Calculated properties

ZnRh2In [Fm-3m], on the lattice of LiRh2In by r2SCAN (remark: without LO-TO splitting) => highest zone-center phonon frequency 212 cm⁻¹
FeRuTiGe [F-43m, cubic], -1.5% axial strain in the [001] direction by PBEsol (remark: without LO-TO splitting) => highest zone-center phonon frequency 283 cm⁻¹
AlGa3InN5 [R3m, rhombohedral], (0001) biaxial strain, ε = +0.8% by PET-OMat-S (machine-learned potential) (remark: without LO-TO splitting) => highest zone-center phonon frequency 740 cm⁻¹
K2CsOBr [P4/mmm] by r2SCAN (remark: without LO-TO splitting) => highest zone-center phonon frequency 226 cm⁻¹
In2AlPd9 [Immm, orthorhombic] by PET-MAD-S 1.6 (machine-learned potential) (remark: without LO-TO splitting) => highest zone-center phonon frequency 235 cm⁻¹
CaAuInGa [C2/m], at 3 GPa by r2SCAN (remark: without LO-TO splitting) => highest zone-center phonon frequency 217 cm⁻¹
InAgC4N4 [P-43m, cubic], external pressure of 3 GPa by LDA (remark: without LO-TO splitting) => highest zone-center phonon frequency 2301 cm⁻¹
Ni3Mo [Pm-3n, cubic] by MACE-MPA-0 (machine-learned potential) (remark: without LO-TO splitting) => highest zone-center phonon frequency 366 cm⁻¹
BiCu2LiS4 [I-42m, tetragonal] by HSE12 (remark: without LO-TO splitting) => highest zone-center phonon frequency 382 cm⁻¹
Mg2SeTe [P3m1, trigonal] by LDA (remark: without LO-TO splitting) => highest zone-center phonon frequency 299 cm⁻¹
OsTaLiGe [F-43m, cubic] by PET-OMat-S (machine-learned potential) (remark: without LO-TO splitting) => highest zone-center phonon frequency 414 cm⁻¹
IrAuSe2 [R-3m, rhombohedral] by PET-OMat-S (machine-learned potential) (remark: without LO-TO splitting) => highest zone-center phonon frequency 267 cm⁻¹
HgCd3Se2Te2 [Cmm2] by PET-OMat-S (machine-learned potential) (remark: without LO-TO splitting) => highest zone-center phonon frequency 160 cm⁻¹
ZnRhIr2 [Pmm2, orthorhombic] by PET-OMat-S (machine-learned potential) (remark: without LO-TO splitting) => highest zone-center phonon frequency 209 cm⁻¹
Sc2TeSe3 [P1], -4.5% biaxial strain in the (010) plane, other dimensions held by r2SCAN (remark: without LO-TO splitting) => highest zone-center phonon frequency 310 cm⁻¹
Y3LuB4 [Cm], -0.8% biaxial strain in the (001) plane by PBEsol (remark: without LO-TO splitting) => highest zone-center phonon frequency 995 cm⁻¹